With DFT (r2SCAN), we obtain for the (110) surface of Nb2RuPtSn2 in I-42d (ending in Nb2RuPtSn2 over Nb2RuPtSn2, from the bulk band edges) an IP of 4.7 eV.
With hybrid DFT (HSE06), we obtain for the trigonal BiB2O4F(2-1-11) surface in No. 145 (top layer O, then BO, from the bulk band edges) an IP of 7.9 eV.
With hybrid DFT (HSE06), we obtain for the double perovskite Sr2InTaO6(10-1) surface (top layer O, then O and O, from the bulk band edges) an IP of 7.4 eV.
Calculations on the triclinic C12H24MgO2(001) surface in No. 2 (top layer H2C, then 3 H, from the bulk band edges) with hybrid DFT (HSE06) yield an IP of 4.4 eV.
Calculations on the monoclinic Cu2Al2Se3S(001) surface in No. 5 (top layer Cu, then Se, from the bulk band edges) with hybrid DFT (HSE06) yield an IP of 5.8 eV.
With hybrid DFT (HSE06), we obtain for the (230) surface of Mg2InPN4 in Pmn21 (ending in MgIn (out of Mg4In2P2N4) over N, N, Mg3InP2N4 (out of Mg4In2P2N4) and N, from the bulk band edges) an IP of 5.0 eV.
With r²SCAN+U, we obtain for the (011) surface of SrFeP2O7 in P21/c (ending in Sr over half a plane of O, Fe and O, from the bulk band edges) an IP of 4.4 eV.
With r²SCAN+rVV10, we obtain for the cubic InAl3Sb4(100) surface in No. 215 (top layer In (out of InAl), then 2 Sb, from the bulk band edges) an IP of 4.6 eV.
Calculations on the (010) surface of Ge5Si11 in P1 (ending in Ge over Si and Ge, from the bulk band edges) with DFT (r2SCAN) yield an IP of 5.0 eV.
Calculations on the monoclinic SrPt2S4(100) surface in No. 11 (top layer Sr, then 2 S, from the bulk band edges) with hybrid DFT (HSE06) yield an IP of 5.5 eV.
With hybrid DFT (HSE06), we obtain for the (010) surface plane of monoclinic cobalt diphosphide (CoP2) in No. 14 (top layer P, then Co, from the bulk band edges) an IP of 5.9 eV.
With hybrid DFT (HSE06), we obtain for the (011) surface of SrFe2OS2 in Pmmn (ending in FeS2 over Sr, from the bulk band edges) an IP of 5.1 eV.
Calculations on the pyrite-type SiN2(100) surface (top layer N, then Si, from the bulk band edges) with DFT (r2SCAN) yield an IP of 6.8 eV.
Calculations on the monoclinic LiTa3O8(10-1) surface in No. 14 (top layer O, then 2 O and O, from the bulk band edges) with hybrid DFT (HSE06) yield an IP of 10.0 eV.
Calculations on the ternary skutterudite Rh2Ge3Se3(01-12) surface (top layer 2 Ge, then 2 Se, from the bulk band edges) with DFT (r2SCAN) yield an IP of 4.7 eV.
With hybrid DFT (HSE06), we obtain for the (-111) surface of Cs4MnAs2S8 in P-1 (ending in S over 2 Cs, from the bulk band edges) an IP of 5.0 eV.
Calculations on the (11-1) surface of Ba2NdBiO6 in C2/m (ending in O over NdBiO2, from the bulk band edges) with DFT (r2SCAN) (remark: 4f levels left out) yield an IP of 5.3 eV.
With r²SCAN+U, we obtain for the orthorhombic LiLa4NiO8(010) surface in No. 65 (top layer 2 O, then 2 La, from the bulk band edges) an IP of 4.8 eV.
With DFT (r2SCAN), we obtain for the orthorhombic LiTbO2(100) surface in No. 62 (top layer O, then Tb, from the bulk band edges) (remark: 4f levels left out) an IP of 6.8 eV.
With DFT (r2SCAN), we obtain for the (010) surface of AgRhF6 in P-1 (ending in F over 2 F, from the bulk band edges) an IP of 8.1 eV.
With r²SCAN+rVV10, we obtain for the orthorhombic BaAu2SnS4(010) surface in No. 20 (top layer Ba, then 2 S, from the bulk band edges) an IP of 4.2 eV.
Calculations on the cubic perovskite potassium manganese fluoride(210) surface in No. 221 (top layer KF, then MnF2, from the bulk band edges) with r²SCAN+U yield an IP of 4.5 eV.
Calculations on the triclinic RuMo2S4(001) surface in No. 2 (top layer S, then S and Ru, from the bulk band edges) with DFT (r2SCAN) yield an IP of 5.6 eV.
With DFT (r2SCAN), we obtain for the orthorhombic SmBS3(100) surface in No. 33 (top layer half a layer of S, then Sm, B, S, S, S, S, B, Sm and 2 S, from the bulk band edges) (remark: 4f levels left out) an IP of 6.2 eV.